In$_{0.9375}$Al$_{0.0625}$As/In$_{0.25}$Al$_{0.75}$As$_{0.4375}$Sb$_{0.5625}$ heterojunction, strained to GaSb (001); HSE06+SOC; electron barrier from the first layer into the second: 1.131 eV; hole barrier from the first layer into the second: -0.120 eV; computed first layer's gap: 0.359 eV; computed second layer's gap: 1.371 eV
GaSb/InP$_{0.5625}$Sb$_{0.4375}$ heterojunction, strained to GaSb (001); HSE06+SOC; electron barrier from the first layer into the second: -0.413 eV; hole barrier from the first layer into the second: 0.337 eV; computed first layer's gap: 0.589 eV; computed second layer's gap: 0.513 eV